Calculated properties

Q: What does DFT-r2SCAN give for Ag3MnF7 (space group Cm)?
A: The max. atomic spin moment m_s is 2.555 μ_B.